Calculated properties

Crystal  Space group  System  measured  Theory  Remark  Result
ordered In0.5Al0.5N  P3m1  -  -  r²SCAN  -  mean atomic volume 12.9 Å^3/atom
Fe2Co4PbSi  R-3m  -1% equibiaxial strain in (0001)  -  RPBE  -  total magnetic moment per atom 1.21 Bohr magnetons per atom
Zn2SnGeO6  R3  -  -  MACE-MPA-0+D3(BJ) (machine-learned potential)  -  G_VRH 86.13 GPa; VRH-averaged elastic modulus E 224.9 GPa; elastic stiffness coefficient c11 337.7 GPa; elastic stiffness coefficient c12 152.2 GPa; elastic stiffness coefficient c13 124.4 GPa; elastic stiffness coefficient c33 273.5 GPa
ordered Hf0.5Zr0.5N  P-6m2  +3.6% strain applied along the [0001] axis  -  GGA-PBE  doubtful  average v_F 5.457 10⁵ m/s
BaGa2ZrO6  P4/mmm  -  -  PET-OMat-S (machine-learned potential)  -  G_VRH 88.52 GPa; VRH-averaged elastic modulus E 225.2 GPa; elastic stiffness coefficient c11 270.1 GPa; elastic stiffness coefficient c12 139.0 GPa; elastic stiffness coefficient c13 97.77 GPa; elastic stiffness coefficient c33 274.7 GPa
CoRhNi2Cu2  Pmm2  -  -  GGA-PBEsol  -  total magnetic moment per atom 0.60 Bohr magnetons per atom
Zn5Ga  P-6m2  -4.5% uniaxial strain along [1-100], other dimensions held  -  PET-MAD-S 1.6 (machine-learned potential)  -  E_strain 12.60 meV per atom; uniaxial stress σ (positive in tension) -6.472 GPa
MgAl2TiO6  R-3  -  -  revPBE  -  lowest q = 0 optical phonon frequency ν_opt (minus sign if imaginary) 135.4 cm-1
YAl3In2N6  P3m1  -  -  PET-MAD-S 1.6 (machine-learned potential)  without LO-TO splitting  highest-frequency Γ mode without LO–TO splitting 728 cm-1
In4PAsSb2  R3m  -  -  PET-MAD-S 1.6 (machine-learned potential)  -  lowest q = 0 optical phonon frequency ν_opt (minus sign if imaginary) 30.41 cm-1
BeReN2  P63/mmc  -  -  MACE-MPA-0 (machine-learned potential)  -  lowest q = 0 optical phonon frequency ν_opt (minus sign if imaginary) -242.1 cm-1
wurtzite Si0.5Ge0.5  P63mc  -  -  GFN1-xTB (tight binding)  -  structural energy difference relative to the I-4m2 form -407.3 meV per atom
LaAl2GaO6  R3  -  -  GGA-PBEsol  -  elastic stiffness coefficient c13 101.5 GPa; elastic stiffness coefficient c33 330.4 GPa; elastic stiffness coefficient c44 73.21 GPa; polycrystalline Poisson's ratio ν (Hill average) 0.293; isotropic aggregate V_P 7.340 km/s; polycrystalline transverse sound velocity 3.969 km/s
NaSnIBr2  P4/mmm  -  -  GGA-PBEsol  -  enthalpy of formation -1.08 eV/atom
ordered Sn0.5Si0.5O2  P-3m1  -  -  MACE-MPA-0 (machine-learned potential)  -  elastic stiffness coefficient c44 3.57 GPa
ZrCo3Si4  Pmm2  -  -  GGA-PBE  -  total magnetic moment per atom 0.03 Bohr magnetons per atom
MgSn5O6  P4mm  under biaxial strain of +1.5% in the (001) plane, other dimensions fixed  -  PBE+D3(BJ)  -  CBM effective mass 0.36 m_0
CdI2-type PtO2  -  +3.6% equibiaxial strain in (0001)  -  rVV10  -  E_strain 36.32 meV per atom; mean in-plane stress (negative in compression) 13.66 GPa
CdSn5S6  Pm  -1.5% biaxial strain in the (010) plane  -  r2SCAN+rVV10  -  CBM effective mass 0.43 m_0
PdNi3Ge4  Pm  pressurized to 6 GPa  -  GGA-PBE  -  mean atomic volume 13.9 Å^3/atom
cubic Ba2BiTaO6  Fm-3m  -  -  GGA-PBEsol  -  polycrystalline Poisson's ratio ν (Hill average) 0.313; isotropic aggregate V_P 5.228 km/s; polycrystalline transverse sound velocity 2.725 km/s; Debye temperature from elastic wave velocities 361.5 K
FePtPdNi  Pmm2  +1.2% equibiaxial strain in (001)  -  GGA-PBE  -  calculated E_g 0.00 eV
Eu4Fe3C6  R-3m  -  -  PBE+U  -  enthalpy of formation 0.63 eV/atom
3C-SiC  -  -2.4% strain applied along the [001] axis  unstrained SiC (3C, F-43m): electron mass = 0.32 m_e (conductivity)  WC  -  CBM effective mass 0.29 m_0
ordered MoSe1.5Te0.5  P3m1  -1.2% equibiaxial strain in (0001)  -  GLLB-SC  -  CBM effective mass 0.48 m_0
LiBiI4  C2/m  -  -  PBE+D3(BJ)  -  a-axis length 13.92 Å; lattice parameter b 4.270 Å; length of lattice vector c 7.391 Å; volumetric mass density 5.533 g/cm³; mean nearest-neighbour (NN) spacing 2.996 Å; lattice angle β of the conventional cell 98.65 degrees
WMoS3Te  P3m1  +1.5% equibiaxial strain in (0001)  -  LDA  doubtful: the gap is so narrow that the bands may be inverted  hole effective mass (harmonic mean over directions) 0.690 m_0
La2YAl3O9  P-3m1  +1.6% axial strain along [11-20] at fixed cross-section  -  r2SCAN+D3(BJ)-ATM  -  hole effective mass (harmonic mean over directions) 0.879 m_0; E_strain 3.483 meV per atom; uniaxial stress σ (positive in tension) 6.521 GPa
ordered Ru2Ge0.5Si0.5  P-6m2  -  -  GGA-PBE  -  density of states N(E) averaged over approximately E_F ± 0.2 eV 1.276 states/eV per atom; spin polarization ratio near the Fermi energy -27.48 %; largest atomic spin magnetic moment 0.496 μB
hcp Au  -  under biaxial strain of +1% in the (11-20) plane, other dimensions fixed  -  LDA  doubtful  density of states N(E) averaged over approximately E_F ± 0.2 eV 0.318 states/eV per atom
NbW3S8  P-6m2  -  -  PBE+D3(BJ)  -  mean atomic volume 17.7 Å^3/atom
CrTaS4  P-6m2  pressurized to 0.5 GPa  -  optB88-vdW  -  mean atomic volume 18.0 Å^3/atom